Simulation summary

At the DFT (LDA) level, the ordered ZnS0.5Se0.5(10-10) surface (P63mc, #186) (thickness t = 10.1 Å) shows an EA of 4.06 eV.
At the optB88-vdW level, the (11-20) surface of CdZn4Se3Te2 (R3m) (8.3 Å film) shows an EA of 3.66 eV.
According to PBE0@PBE, a 2D slab of MoSSe (Pm, #6) (1 monolayer) (remark: doubtful) has an EA of 3.62 eV.
According to DFT (PBEsol), the (111) surface of cubic diamond (carbon) (16.4-Å-thick slab passivated with hydrogen) has an EA of 0.83 eV.
According to DFT (PBE), the trigonal yttrium oxyfluoride(0001) surface (thickness t = 18.8 Å) has an EA of 1.50 eV.
At the hybrid DFT (HSE06) level, the lanthanum oxytelluride(101) surface (I4/mmm, #139) (thickness t = 3.9 Å) shows an EA of 1.25 eV.
At the DFT (PBEsol) level, the magnesium sulfide(10-10) surface (P63mc, #186) (thickness t = 10.3 Å) shows an EA of 3.35 eV.
Experiment gives SnS (Pnma) an electron affinity of 3.65 eV (single crystal, 300 K, XPS and IPES). According to rVV10, a 2D slab of α-tin monosulfide (1 monolayer) has an EA of 3.26 eV.
According to DFT (LDA), the ordered Ga0.2Al0.8Sb(11-20) surface (R3m, #160) (thickness t = 8.8 Å) has an EA of 4.10 eV.
At the DFT (LDA) level, the (100) surface of CdHgS2 (Pmn21) (8.3 Å film) shows an EA of 4.69 eV.
According to DFT (PBE), the Li2AgAlN2(100) surface (Pmn21, #31) (thickness t = 9.7 Å) (remark: doubtful: the cells may differ in a second way, such as a distortion that only some of them made, so their differences needn't come from the stated change) has an EA of 1.88 eV.
According to PBE+D3, the MgZn3S3Se(010) surface (Cm, #8) (thickness t = 5.8 Å) has an EA of 3.05 eV.
According to rev-vdW-DF2, a 2D slab of W3Se5S (remark: doubtful) has an EA of 3.87 eV.
Experimentally, BN (cubic, F-43m) has an electron affinity of -0.3 eV. At the HSE06@PBE level, a 2D slab of boron nitride (P-6m2, #187) (1 monolayer) shows an EA of 0.99 eV.
At the PBE+D3(BJ) level, a 2D slab of Bi2Sb2SeTe5 (Cm, #8) (1 monolayer) (remark: doubtful) shows an EA of 4.32 eV.
At the HSE06@PBE level, the (100) surface of Bi2OSe2 (P4/nmm) (4.0 Å film) shows an EA of 4.17 eV.